Crystal  Symmetry  System  Theory  Remark  CBM effective mass [mₑ]
monoclinic MgAl2Te4  #5  -  HSE  doubtful  0.28
rhombohedral Rb5AgAs2  #166  -  GGA-PBEsol  -  0.17
CsAg2Cl3  Cmcm  -  r²SCAN  -  0.48
rhombohedral TlO3Cl  #160  -  r²SCAN  -  0.64
cubic RaPo  #225  -  WC  -  0.11
monoclinic Cu2CdGeSeS3  #8  -  r²SCAN  -  0.11
tetragonal Y2VAsO8  #82  -  GGA-PBEsol  doubtful  3.70
monoclinic Bi4Sb2Se9  #12  -  r2SCAN+D3(BJ)  -  0.16
triclinic PtTeSe4  #2  nanosheet, 3 layers  optB88-vdW  doubtful: the gap is so narrow that the bands may be inverted  0.44
Y2Se3  C2/c  -  r²SCAN  doubtful  0.40
rhombohedral KAg3ZrSeS3  #160  -  GGA-PBEsol  -  0.29
tetragonal Pb3Sn2S3Se2  #107  -  GAM  -  0.56
monoclinic InGaSe3  #9  -  MGGAC  -  0.22
rhombohedral Ca4MgTe5  #166  -  r²SCAN  -  0.40
monoclinic Li2BaSiSTe2Se  #8  -  LDA  -  0.37
monoclinic InGa3Se4  #8  -  HISS  -  0.16
Rb2K2CdP2  R-3m  -  r2SCAN+D3(BJ)  -  0.28
MgZn3S2Te2  Pm  -  PBEsol+D3(BJ)  -  0.13
triclinic Ga2TeS5  #1  -  GGA-PBEsol  -  0.60
Ba2SrS3  P-3m1  -  AM05  -  0.41
BaGe3TeSe3  Cm  -  r²SCAN  -  0.25
monoclinic Al3B2P4As  #8  -  r2SCAN-L  doubtful  0.40
trigonal K3Cl2I  #164  -  rVV10  -  0.40
CsIBr  Cm  -  r2SCAN+D3(BJ)-ATM+SOC  doubtful  0.81